First-principles data

Task: estimate the DFT-PBEsol result for BiSbMnFeO6 (R3) (remark: doubtful: the cell and its end members may not have kept one structure).
Answer: formation energy referenced to the R3 phases of Bi2MnFeO6 and Sb2MnFeO6 -1.904 meV atom⁻¹

Task: estimate the WC result for SiO2(010) (Cc) (4.3 Å thick film).
Answer: electron affinity (EA) 2.74 eV
In experiments on SiO2 (phase not stated), the electron affinity is 0.9 eV.

Q: What does DFT-PBEsol give for FeNiB2(110) (Amm2) (5.2 Å thick film)?
A: The work function Φ is 5.39 eV.

Q: What does DFT-PBEsol give for the (001) surface of FeCo2 (I4/mmm) (5.3 Å film)?
A: The calculated E_gap is 0.00 eV.

Q: What does DFT-r2SCAN give for BaAg2SnS4(010) (I222) (7.1 Å thick film)?
A: The electron affinity (EA) is 3.88 eV.

Task: estimate the DFT-PBE result for zinc blende InBi(110) (14.5 Å thick film) (remark: doubtful).
Answer: average DOS within approximately ±0.2 eV of the Fermi level 0.055 states/eV per atom

Q: What does DFT-PBEsol give for a neutral sodium antisite on the lithium site in Na2LiSbO4 (P-6m2) (biaxially strained by -1% in the (0001) plane (ordered-cell indices), supercell of 32 atoms, chemical potentials of the pure elements)?
A: The ΔEf is 0.82 eV.

Q: What does MACE-MPA-0 (machine-learned potential) give for In4AlGa3P8 (P3m1)?
A: The bulk elastic modulus is 73 GPa.

Q: What does SevenNet-l3i5 (machine-learned potential) give for a neutral magnesium antisite on the tin site in Mg2SnSiN4 (I-4) (vs. pure elements, 32 atoms/cell)?
A: The ΔEf is 1.60 eV.

Q: What does PBE+D3(BJ) give for a sheet of HfZrP2Cl2 (Pm) (2 layers) (remark: doubtful)?
A: The directionally averaged hole effective mass (harmonic mean) is 1.646 mₑ.

Q: What does MACE-MPA-0 (machine-learned potential) give for VNbO4 (P-42_1m)?
A: The arithmetic mean of the Voigt and Reuss shear moduli is 80.15 GPa, the Young's modulus E in the Hill approximation is 210.2 GPa, the second-order elastic constant C11 is 235.5 GPa, the second-order elastic constant C12 is 154.5 GPa, the second-order elastic constant C13 is 139.0 GPa and the second-order elastic constant C33 is 356.4 GPa.

Q: What does DFT-r2SCAN give for MoSi(001) (P2_13) (7.3 Å thick film)?
A: The average DOS within approximately ±0.2 eV of the Fermi level is 0.683 states/eV per atom.

Q: What does PBE+D3(BJ) give for CdO (F-43m)?
A: The calculated E_gap is 0.00 eV.
Experimentally, CdO (rock-salt, Fm-3m) has a band gap of 0.8 eV (298 K, indirect).

Q: What does DFT-PBEsol give for a (110)-oriented film of ScAu2In (~7 Å thick, outermost Au replaced by Li)?
A: The average nearest-neighbour interatomic distance is 2.816 Å, the z_max − z_min of the atomic positions is 5.920 Å and the nearest-neighbor distance between a substituted site and the rest of the film is 2.866 Å.

Task: estimate the DFT-r2SCAN result for neutral hydrogen at an interstitial site in YB2C2 (C2/m) (simulation box of 30 atoms).
Answer: average DOS within approximately ±0.4 eV of the Fermi level 0.141 states/eV per atom

Task: estimate the PET-OMAD-S (machine-learned potential) result for GaAl2P2N(100) (Imm2) (5.4 Å thick film).
Answer: surface energy 1.13 J m-2